First-principles data

When HfTa2Nb2C5 (Imm2, no. 44) (+1% equibiaxial strain in (001)) is calculated with PET-OMAD-S (machine-learned potential), the E_strained − E_unstrained is 3.522 meV per atom and the mean in-plane normal stress in the tension-positive convention is 4.997 GPa.
When ordered In0.6Ga0.4P0.8As0.2 (R3m, no. 160) (+1.5% strain along the [0001] axis, no transverse cell relaxation) is calculated with SevenNet-0 (machine-learned potential), the E_strained − E_unstrained is 1.664 meV per atom and the uniaxial tensile stress (negative in compression) is 1.429 GPa.
We ran EAM (force field) on ordered W0.5Mo0.5 (Ama2, no. 40) (+1.2% strain applied along the [010] axis) and found that its E_strained − E_unstrained is 2.249 meV per atom and its uniaxial tensile stress (negative in compression) is 3.647 GPa.
We ran PBE on K2HgTiTe4 (I-42m) (-4.5% biaxial strain in the (001) plane, other dimensions held) and found that its E_strained − E_unstrained is 20.26 meV per atom and its mean in-plane normal stress in the tension-positive convention is -2.269 GPa.
When Li4TaBiNb2O12 (R3, no. 146) (-3% strain applied along the [0001] axis) is calculated with r2SCAN+D3(BJ), the E_strained − E_unstrained is 6.450 meV per atom and the uniaxial tensile stress (negative in compression) is -6.402 GPa.
When elpasolite (dipotassium sodium hexafluoroaluminate) (+0.75% equibiaxial strain in (111)) is calculated with MACE-MPA-0+D3(BJ) (machine-learned potential), the E_strained − E_unstrained is 0.431 meV per atom and the mean in-plane normal stress in the tension-positive convention is 0.668 GPa.
When Nb5Al2C3 (R-3m, no. 166) (+2.25% equibiaxial strain in (0001)) is calculated with PBEsol (remark: doubtful), the E_strained − E_unstrained is 15.48 meV per atom.
When MoCrS4 (P-6m2, no. 187) (+2.4% equibiaxial strain in (0001)) is calculated with SevenNet-0+D3(BJ) (machine-learned potential), the E_strained − E_unstrained is 12.22 meV per atom and the mean in-plane normal stress in the tension-positive convention is 4.625 GPa.
When Ag3Cu3Sn2 (Pm) (+2% biaxial strain in the (100) plane, other dimensions held) is calculated with MACE-MPA-0 (machine-learned potential), the E_strained − E_unstrained is 7.238 meV per atom and the mean in-plane normal stress in the tension-positive convention is 3.204 GPa.
When a 2D sheet of BiSbSe3 (in-plane strain: +4.8%, biaxial) is calculated with WC (remark: doubtful: it includes the strain energy of another functional's geometry), the E_strained − E_unstrained is 32.89 meV per atom.
We ran PET-OMAD-S (machine-learned potential) on ordered PdGe0.5Si0.5 (Pmn21, no. 31) (-3% equibiaxial strain in (010)) and found that its E_strained − E_unstrained is 15.77 meV per atom and its mean in-plane normal stress in the tension-positive convention is -5.735 GPa.
We ran SevenNet-l3i5 (machine-learned potential) on Be4ReGa (F-43m, no. 216) (+1% strain applied along the [111] axis) and found that its E_strained − E_unstrained is -1.158 meV per atom and its uniaxial tensile stress (negative in compression) is -1.137 GPa.